Q: What does GLLB-SC give for tetragonal ordered In0.5Al0.5Se (I-42d)?
A: The electron effective mass is 0.39 m_0.

Task: estimate the DFT-LDA result for cubic Cu7Rh (Fm-3m).
Answer: atomic volume 11.3 Å3/atom

Task: estimate the PET-OMat-S (machine-learned potential) result for Sc2Rh4ZnGe (R-3m) (remark: without LO-TO splitting).
Answer: top zone-centre optical mode 256 1/cm

Task: estimate the SCAN0 result for trigonal Ag3LaSb2 (P-3m1) (+1.12% shear, axes [1-100] and [11-20]).
Answer: computed Eg 0.93 eV

Task: estimate the SevenNet-l3i5 (machine-learned potential) result for rhombohedral Pb2Rb2AsP (R3m).
Answer: c44 4.06 GPa, Poisson's ratio from the Hill-averaged bulk and shear moduli 0.339, longitudinal sound speed in the polycrystalline material 2.368 km s⁻¹, transverse sound velocity vt of the polycrystalline aggregate 1.170 km s⁻¹ and Debye temperature ΘD from the average sound velocity 117.6 K

Q: What does rev-vdW-DF2 give for rhombohedral MnSr2Br6 (R-3) (fixed Ca2MnBr6 cell)?
A: The maximum local spin moment is 4.371 μB.

Q: What does DFT (PBEsol) give for tetragonal InRh2Pu2 (P4/mbm) (ε_[100] = +2.4%, uniaxial)?
A: The net magnetic moment μ is 1.96 Bohr magnetons per atom.

Task: estimate the SevenNet-l3i5 (machine-learned potential) result for monoclinic In4LiCo2Ti4 (P2/m).
Answer: atomic volume 18.0 Å3/atom